Computed values

MACE-MPA-0 (machine-learned potential) run on monoclinic Cs4SnO4 (C2/m, monoclinic) (remark: doubtful: it relaxed to a cell whose proportions differ from the given one's by over 8%) finished: lowest ω_opt(Γ) (< 0 if imaginary) = -126.4 1/cm
MACE-MPA-0 (machine-learned potential) run on MnAu4Zn3 (I4/mmm) finished: lowest ω_opt(Γ) (< 0 if imaginary) = 49.29 1/cm
DFT (PBEsol) run on hexagonal CrFe3 (P-6m2, hexagonal) finished: lowest ω_opt(Γ) (< 0 if imaginary) = 123.9 1/cm
DFT (PBEsol) run on tetragonal Fe2PtPdNi4 (P4/mmm, tetragonal) finished: lowest ω_opt(Γ) (< 0 if imaginary) = 119.2 1/cm
hybrid DFT (HSE06) run on Cu2NiSn3 (Cmmm) finished: lowest ω_opt(Γ) (< 0 if imaginary) = 55.33 1/cm
DFT (PBEsol) run on monoclinic Ag7Ni (C2/m, monoclinic) finished: lowest ω_opt(Γ) (< 0 if imaginary) = 62.50 1/cm
DFT (r2SCAN) run on hexagonal SiO2 (P6222, hexagonal) finished: lowest ω_opt(Γ) (< 0 if imaginary) = -73.78 1/cm, orientationally averaged electronic relative permittivity εr,∞ = 2.274, static refractive index n(0) averaged over directions = 1.508, signed birefringence (nε − nω) = 0.006; vs experiment: refractive index = 1.54 (high (β) quartz, at 589 nm, mean over directions, high-temperature form), size of the birefringence = 0.007 (β-quartz (high temperature), high-temperature phase); SiO2 (amorphous): electronic permittivity = 2.25
MACE-MPA-0 (machine-learned potential) run on hexagonal Ti4AuAsC2 (P-6m2, hexagonal) finished: lowest ω_opt(Γ) (< 0 if imaginary) = 63.55 1/cm